At the r2SCAN+rVV10 level, the etch step (*O)3SiF + HF(g) + NH3(g) → (*O)2SiF2 + *OH + NH3(g) (HF breaking the Si-O back bond, with NH3 as the proton's relay; once the site has reacted with 1 HF) on bare α-quartz SiO2(0001) closed by siloxane bridges (simulation box with 1.44 nm² in-plane area) (remark: one edge is a state of the slab's back) shows a highest occupied orbital energy of the initial slab on the absolute vacuum scale of -8.63 eV, a vacuum-referenced lowest unoccupied eigenvalue of the slab prior to the step of -2.39 eV, an E_HOMO − E_vac of the slab (after the step, any gaseous product desorbed) of -8.38 eV and a position of the slab's lowest empty electronic level after the step and loss of any gaseous product (vacuum level set to zero) of -2.44 eV. According to r2SCAN+rVV10, the etch step (*N)2(*NH)SiF + HF(g) + H2O(g) → (*N)2SiF2 + *NH2 + H2O(g) (HF breaking the Si-N back bond (to *NH), with H2O as the proton's relay) on amorphous Si3N4 with NH2 and NH surface densities of 4.3 and 4.3 nm⁻² (Si site with initial bond lengths Si-F 1.61 Å and Si-N 1.70, 1.78, 1.82 Å, breaking the 1.70 Å bond, 1.16 nm² cell) (remark: its edge-sharing tetrahedra may be unusually reactive; one patch of a glass that a learned potential made; one site of one small amorphous model; the surface is metastable, as it has a lower form) has an E_HOMO − E_vac of the slab (after the step, any gaseous product desorbed) of -5.22 eV, a position of the slab's lowest empty electronic level after the step and loss of any gaseous product (vacuum level set to zero) of -1.50 eV and a post-reaction outward dipole of the simulation cell minus that of the pre-reaction surface (any gas-phase product excluded) of -0.37 e Å. According to r2SCAN+rVV10, the etch step *AlBr + HBr(g) → *AlBr-Br + H (on 1 O), where Br is shared with Al (HBr splitting its H-Br bond; once the site has reacted with 1 HBr) on α-Al2O3 (1-102) surface without adsorbates (simulation box with 1.22 nm² in-plane area) has a highest occupied orbital energy of the initial slab on the absolute vacuum scale of -6.98 eV, a vacuum-referenced lowest unoccupied eigenvalue of the slab prior to the step of -2.32 eV, an E_HOMO − E_vac of the slab (after the step, any gaseous product desorbed) of -6.77 eV and a position of the slab's lowest empty electronic level after the step and loss of any gaseous product (vacuum level set to zero) of -2.08 eV. At the r2SCAN+rVV10 level, the reaction O-H* + AlCl3 → O-AlCl2* + HCl (first ligand exchange) on monoclinic ZrO2(-111) bearing 4.5 bridging OH per nm² (hydroxylated) (simulation box cross-sectional area: 1.33 nm2) shows a top of the slab's occupied states referenced to vacuum before the step of -6.53 eV, a lowest unoccupied eigenvalue of the slab prior to the step (E_vac = 0) of -2.10 eV, an E_HOMO − E_vac of the slab after the reaction step with any gaseous product removed of -7.02 eV and a slab ε_LUMO referenced to the vacuum level (after the step, any evolved gas removed) of -2.64 eV.